Calculated properties

| Compound | Space group | System | Theory | Result |
|---|---|---|---|---|
| triclinic BiYCaSrO6 | No. 2 | gap: HSE06 | the Bethe-Salpeter equation (on r²SCAN's bands) | binding energy of the lowest singlet exciton by the Bethe-Salpeter equation 0.974 eV; height of the first bright exciton above the lowest singlet 426 meV; separation of the lowest singlet from the first that isn't dark 314 meV; total oscillator strength of the first bright exciton 0.18 per nm³; best-polarised oscillator strength of the first bright exciton 0.5 per nm³; height of the lowest singlet exciton above the lowest triplet 258.4 meV |
| monoclinic Al3GaN4 | No. 6 | - | the Bethe-Salpeter equation (on r²SCAN's bands) | binding energy of the lowest singlet exciton by the Bethe-Salpeter equation 0.177 eV; height of the first bright exciton above the lowest singlet 0.000 meV; separation of the lowest singlet from the first that isn't dark 0.000 meV; total oscillator strength of the first bright exciton 0.47 per nm³; best-polarised oscillator strength of the first bright exciton 1.4 per nm³ |
| orthorhombic AuCdKSe2 | No. 67 | - | the Bethe-Salpeter equation (on r²SCAN's bands) | binding energy of the lowest singlet exciton by the Bethe-Salpeter equation 0.183 eV; height of the lowest singlet exciton above the lowest triplet 25.0 meV; separation of the lowest singlet from the first that isn't dark 139 meV; height of the first bright exciton above the lowest singlet 139 meV |
| double perovskite TiMgLa2O6 | - | - | the Bethe-Salpeter equation (on r²SCAN's bands) | binding energy of the lowest singlet exciton by the Bethe-Salpeter equation 0.851 eV; height of the first bright exciton above the lowest singlet 85 meV; separation of the lowest singlet from the first that isn't dark 17 meV; total oscillator strength of the first bright exciton 0.25 per nm³; best-polarised oscillator strength of the first bright exciton 0.8 per nm³; height of the lowest singlet exciton above the lowest triplet 103.9 meV |
| SrO2 | I4/mmm | - | the Bethe-Salpeter equation (on r²SCAN's bands) | binding energy of the lowest singlet exciton by the Bethe-Salpeter equation 1.811 eV; height of the lowest singlet exciton above the lowest triplet 1106.9 meV; best-polarised oscillator strength of the first bright exciton 0.2 per nm³; total oscillator strength of the first bright exciton 0.12 per nm³; separation of the lowest singlet from the first that isn't dark 0.000 meV; height of the first bright exciton above the lowest singlet 0.000 meV |
| trigonal In2Sc4O9 | No. 165 | - | the Bethe-Salpeter equation (on r²SCAN's bands) | binding energy of the lowest singlet exciton by the Bethe-Salpeter equation 0.344 eV; height of the lowest singlet exciton above the lowest triplet 75.0 meV; best-polarised oscillator strength of the first bright exciton 4.2 per nm³; total oscillator strength of the first bright exciton 2.769 per nm³; separation of the lowest singlet from the first that isn't dark 0.000 meV; height of the first bright exciton above the lowest singlet 95 meV |
| alpha-Bi2O3 | No. 14 | - | the Bethe-Salpeter equation (on r²SCAN's bands) | binding energy of the lowest singlet exciton by the Bethe-Salpeter equation 0.205 eV; height of the lowest singlet exciton above the lowest triplet 83.1 meV; best-polarised oscillator strength of the first bright exciton 0.8 per nm³; total oscillator strength of the first bright exciton 0.26 per nm³; separation of the lowest singlet from the first that isn't dark 26 meV; height of the first bright exciton above the lowest singlet 26 meV |
| tetragonal CeCdP2O8 | No. 119 | - | the Bethe-Salpeter equation (on r²SCAN's bands) | binding energy of the lowest singlet exciton by the Bethe-Salpeter equation 1.095 eV; height of the lowest singlet exciton above the lowest triplet 100.1 meV; best-polarised oscillator strength of the first bright exciton 0.5 per nm³; total oscillator strength of the first bright exciton 0.15 per nm³; separation of the lowest singlet from the first that isn't dark 0.000 meV; height of the first bright exciton above the lowest singlet 0.000 meV |